compound & symmetry & case & method & solution energy of N on the C site [eV] & E_sol(N_C) at the solubility limit [eV] & relaxation volume of N on the C site [Å3] \\
\hline
ZrAl4C4 & P-3m1 & dilute N solute & r2SCAN meta-GGA & -3.45 & -0.57 & -3.7 \\
Hf5Al2C3 & R-3m & dilute N solute & r2SCAN meta-GGA & -3.75 & 0.04 & -3.1 \\
zirconium aluminum carbide Zr4AlC3 & P63/mmc & dilute N impurity & r2SCAN meta-GGA & -3.47 & 0.15 & -2.5 \\
niobium carbide Nb2C & P-3m1 & dilute N impurity & DFT (PBEsol) & -3.02 & 0.19 & -0.6 \\